Computed values

| Compound | Space group | Functional | Remark | Highest optical phonon frequency at Γ [1/cm] |
|---|---|---|---|---|
| CsGaTe2 | Ama2, No. 40 | PET-OMAD-S (machine-learned potential) | without LO-TO splitting | 230 |